compound & functional & remark & energy of substitutional Ag relative to the lowest-energy Ag configuration there [eV] & relative stability of the Ag_Ru–V_Ru pair (energy above the most stable Ag state there) [eV] \\
\hline
Ag diffusion along the symmetric tilt grain boundary of hcp Ru with boundary plane (11-21) and tilt axis [1-100] & PBEsol & the same calculation in r2SCAN missed its lab check & 0.00 & 1.70 \\